Within r2SCAN+rVV10, the band of the O-H stretch of hydrogen-bonded OH bonded to Si (2 modes per cell) at the reacting site before the step O-H* + O-MoOCl3* → (O)2MoOCl2* + HCl (earlier: MoOCl4 binds at O-H and loses Cl as HCl) on amorphous SiO2 with 4.1 OH/nm² (simulation cell of 1.5 nm²) (remark: such values missed their lab check in r2SCAN+rVV10; one small patch, and a learned potential made the glass; rough for a hydrogen-bonded group) is found to have an anharmonic wavenumber (Morse estimate) of 3384 cm-1.

Within r2SCAN+rVV10, the band of the antisymmetric N-H stretch of hydrogen-bonded NH2 bonded to Al and Hf (one mode per cell) at the reacting site after the step N-H* + N-Hf(NH2)3* → (N)2Hf(NH2)2* + NH3 (earlier: HfCl4 binds at N-H and loses Cl as HCl, then NH3 replaces the grafted group's Cl with NH2, releasing HCl (three times)) on AlN(10-10) with NH2 and H coadsorbed one per site on all first-layer Al and N atoms respectively (simulation cell of 0.9 nm²) (remark: the product may have lower forms; rough for a hydrogen-bonded group) is found to have an anharmonic wavenumber (Morse estimate) of 3209 cm-1.

The band of the N-H stretch of hydrogen-bonded NH2 bonded to Hf and Si (the higher in wavenumber of 2 such; one mode per cell) at the reacting site after the step N-HfCl(NH2)2* + NH3 → N-Hf(NH2)3* + HCl (earlier: HfCl4 binds at N-H and loses Cl as HCl, then NH3 replaces the grafted group's Cl with NH2, releasing HCl (twice)) on (0001) surface of β-Si3N4 bearing 6.0 NH2 and 6.0 NH per square nanometer (simulation cell of 1.5 nm²) was studied in r2SCAN+rVV10 (remark: such values missed their lab check in r2SCAN+rVV10; the product may have lower forms; rough for a hydrogen-bonded group), where its anharmonic wavenumber (Morse estimate) equals 3200 cm-1.

Within r2SCAN+rVV10, the band of the O-H stretch of hydrogen-bonded OH bonded to Si (the 2nd highest in wavenumber of 3 such; one mode per cell) at the reacting site after the step O-H* + Hf(NMe2)4 → O-Hf(NMe2)3* + HNMe2 on OH-functionalized 4H-SiC(0001) with one group per top-layer Si atom (simulation cell of 1.0 nm²) (remark: an idealized termination; the product may have lower forms; rough for a hydrogen-bonded group) is found to have an anharmonic wavenumber (Morse estimate) of 3238 cm-1.